{"formula": "RbCeTe2", "sg": "R-3m, No. 166", "xc": "r²SCAN+rVV10", "mean Bader basin volume (Rb) [Å³]": 30.1, "mean Bader basin volume (Ce) [Å³]": 23.2, "mean Bader basin volume (Te) [Å³]": 52.8}
{"formula": "Hf4Ni3P8", "sg": "P-4m2, No. 115", "xc": "DFT (r2SCAN)", "mean Bader basin volume (Hf) [Å³]": 12.4, "mean Bader basin volume (Ni) [Å³]": 10.8, "mean Bader basin volume (P) [Å³]": 17.4}
{"formula": "Ac6TcO12", "sg": "R-3", "xc": "hybrid DFT (HSE06)", "sizes of the largest moments within atomic spheres (Tc) [μB]": 0.58}
{"formula": "KNiBr4", "sg": "P-1, No. 2", "xc": "hybrid DFT (HSE06)", "computed least direct gap [eV]": 0.33}
{"formula": "C3H6N2O", "sg": "I41/a, No. 88", "xc": "r²SCAN+rVV10", "electron density of states mass [m_e]": 8.0, "effective density of conduction states at 300 K [per cm³]": 5.7e+20, "distance to the next conduction band [eV]": 0.06, "hole mass [m_e]": 5.3, "hole density of states mass [m_e]": 5.7, "effective density of valence states at 300 K [per cm³]": 3.4e+20}
{"formula": "Chevrel phase CaMo6Se8", "xc": "DFT (r2SCAN)", "quadrupole coupling size (Mo) [MHz]": 1.58, "highest NQR line (Mo) [MHz]": 0.438}
{"formula": "Au4In3Ge", "sg": "Pmm2, No. 25", "xc": "DFT (r2SCAN)", "states at Fermi level with spin-orbit coupling [per eV per atom]": 0.29}
{"formula": "Na4LiCuF8", "sg": "Cmmm, No. 65", "xc": "hybrid DFT (HSE06)", "computed least direct gap [eV]": 4.13}
{"formula": "C11H11BrO2", "sg": "P-1, No. 2", "xc": "r²SCAN+rVV10", "energy above hull [meV/atom]": 194, "cohesive energy [eV/atom]": 4.89, "density [g/cm³]": 1.72}
{"formula": "CsNaPo", "sg": "P4/nmm", "xc": "r²SCAN shifted to the HSE06 gap + SOC", "refractive index at long wavelengths": 2.24, "electronic permittivity": 5.00, "refractive index at 589 nm": 2.51, "birefringence at long wavelengths": 0.006, "birefringence at 589 nm": 0.032, "onset of direct absorption at 1 per μm [eV]": 1.67}
{"formula": "C14H18F6N2O2", "sg": "P-1, No. 2", "xc": "r²SCAN+rVV10", "shear modulus [GPa]": 6.1, "Young's modulus [GPa]": 16.1, "Poisson ratio": 0.32, "density [g/cm³]": 1.68, "hydrostatic bulk modulus [GPa]": 13.5, "universal anisotropy index": 3.2}
{"formula": "Mg3Ag4Zn2", "sg": "C2/m, No. 12", "xc": "DFT (r2SCAN)", "plasma frequency [eV]": 7.82, "rms Fermi velocity [×10⁵ m/s]": 12.7, "resistivity times mean free path [×10⁻¹⁶ Ω m²]": 10.6, "lowest plasma frequency [eV]": 7.07, "highest plasma frequency [eV]": 8.17, "resistivity times mean free path along best axis [×10⁻¹⁶ Ω m²]": 9.88}